crystal	theory	bulk-to-site segregation energy [eV]	change in n-type Schottky barrier height [eV]	dopant-induced volume change ΔV [Å3]
B for Ge in plane 1 (site 2, with 3 Ti and 1 Si as neighbours) at a contact of amorphous Ti0.62(Si,Ge)0.38 on Si0.5Ge0.5, sample 3	r2SCAN (VASP, relaxed)	0.0934	-0.0177	-7.99